{"compound": "TiCuSn4", "space_group": "P4/mcc", "system": "(101) surface, 8.4 Å film", "method": "optPBE-vdW", "density of states within about 0.2 eV of the Fermi energy [states/eV per atom]": 0.774}
{"compound": "RuNbP", "space_group": "Pnma, #62", "method": "HSEsol", "calculated electronic band gap [eV]": 0.00}
{"compound": "CeRuAsO", "space_group": "P4/nmm", "method": "DFT-r2SCAN", "calculated electronic band gap [eV]": 0.00}
{"compound": "(11-20)-oriented ZnCs4As2 surface", "space_group": "R-3m, #166", "system": "15.4 Å slab", "method": "vdW-DF3-opt1", "remark": "doubtful: it includes the strain energy of another functional's geometry", "surface energy σ [J m⁻²]": 0.29}